{"compound": "neutral aqueous hydrolysis of GaCl2(H2O)–SbH2 (a cluster mimicking GaSb) at the Ga–Sb bond", "system": "neat H₂O, hydrolytic route, 3 added explicit H₂O", "method": "ωB97M-V/SMD//B3LYP-D4", "remark": "this method missed its lab check; no saddle was found, so a constrained structure stands in for it; includes the metal's uptake of water; the metal may hold too few waters", "Gibbs energy of the second transition state relative to the separated reactants (Ga-Sb breaks, 25 °C) [kJ/mol]": 59.8}
{"compound": "disilicon dinitride oxide", "space_group": "Cmc2_1, orthorhombic", "system": "Mn-for-Si substitution (MnSi), charge +1, spin 1, about C1 symmetry, nucleus: N with 1 Mn at 1.75 Å and 2 Si at 1.75 to 1.77 Å, 1.75 Å from the atom with the most spin", "method": "r²SCAN on HSE06 geometries", "quadrupole coupling eQVzz/h of ¹⁴N [MHz]": 1.43, "net spin on the atom (in its Voronoi cell) [electrons]": 0.012}
{"compound": "O vacancy defect near the interface of an amorphous SiO2 film with a β-Ga2O3(-201) substrate", "system": "β-Ga2O3 side of interface 2, 0.9 Å deep, site bound to 3 Ga atoms", "method": "hybrid DFT (HSE06)", "remark": "one site in one model", "net spin moment (charge state +1) [μB]": 1, "shortest distance across the vacancy, Ga-Ga (charge state +1) [Å]": 3.01, "largest Hirshfeld spin of one atom, on Ga (charge state +1) [μB]": 0.44}
{"compound": "initially clean monoclinic ZrO2(-111) with 10.5 HBr per nm² adsorbed", "system": "lateral cell area of 1.33 nm²", "method": "r²SCAN+rVV10", "remark": "a rebuilt layer, which a real surface needn't reach; from a provisional projection", "mean ICOHP of the intact back bonds to Zr before the modification (surface O bonded to 1 H of the added atoms) [eV]": -3.96, "mean ICOHP of the intact back bonds to Zr after the modification (surface O bonded to 1 H of the added atoms) [eV]": -2.92}
{"compound": "zirconium diboride", "space_group": "P6/mmm, hexagonal", "system": "Na solute, chemical potentials bounded by the elemental phases or spontaneous vacancy formation, competing compounds not considered", "method": "optB86b-vdW on r²SCAN geometries", "remark": "the same calculation in r2SCAN missed its lab check; may not be converged with the cell's size; this route is in doubt", "equilibrium activation energy of diffusion by Zr vacancies, from its most stable site (Zr-rich) [eV]": 10.74, "equilibrium activation energy of diffusion by Zr vacancies, from its most stable site (B-rich) [eV]": 7.58}
{"compound": "a shorted capacitor of wurtzite Al0.86Sc0.14N (0001) between Co(0001) electrodes", "system": "8 cation planes thick, ordered alloy with zigzag chains of the rarer cation, hcp Co strained to fit the film, abrupt single-domain model", "method": "r²SCAN+rVV10", "remark": "not checked against measurements; an electrode reconstructed", "out-of-plane zero-field polarization of the structure in the film's middle (counted from the layered hexagonal structure) [μC/cm²]": 123.8, "electric displacement field in the film's middle [μC/cm²]": 124.3, "out-of-plane strain in the film's middle (relative to the bulk at the same in-plane lattice) [%]": 0.0}
{"compound": "the reaction Cu(acac)2* → Cu(acac)* + acac* on Al-terminated θ-CuAl2(001) precovered with 5.5 C2H5 per nm²", "system": "1.83 nm² cell, acac: acetylacetonate", "method": "rev-vdW-DF2", "remark": "this method missed its lab check on clean surfaces' barriers; the surface itself rearranges; the layer rearranges into a higher form than its reference, and a lower one may exist; an adsorbed state may be short-lived; it may split as it lands", "activation barrier from the adsorbed reactant [eV]": 0.07}
{"compound": "HF-induced Si–H bond rupture in SiH(OH)2-H in aqueous media", "system": "extra explicit waters: 3, etchant: 1 M, mechanism: associative, path: alternative to the lowest found", "method": "PBE0-D3(BJ)/SMD//B3LYP-D4", "remark": "this method missed its lab check; a structure keeps a stray imaginary mode", "Gibbs energy barrier at 25 °C (largest rise from the reactants or any minimum reached first) [kJ/mol]": 66.7}